Computed values

Li4Pd2Sn in R-3m by r²SCAN+rVV10 → formation enthalpy -0.42 eV atom⁻¹
Hg$_{3}$SSe$_{2}$ in Cc by r²SCAN+rVV10 → formation enthalpy -0.22 eV atom⁻¹
CaO$_{5}$Sr$_{4}$ in I4/m by r²SCAN+rVV10 → formation enthalpy -3.07 eV atom⁻¹
KRe2O4F7 in P2/c by r²SCAN+rVV10 → formation enthalpy -2.36 eV atom⁻¹
InNbO$_{8}$Te$_{2}$ in Pca2$_{1}$ by r²SCAN+rVV10 → formation enthalpy -1.85 eV atom⁻¹
AsIn$_{2}$Pd$_{3}$ in Cmcm by r2SCAN meta-GGA → formation enthalpy -0.49 eV atom⁻¹
BiIn$_{2}$La in P4/mmm by r2SCAN meta-GGA → formation enthalpy -0.62 eV atom⁻¹
Ho3CuSi2 in Pnma by r2SCAN meta-GGA → formation enthalpy -0.73 eV atom⁻¹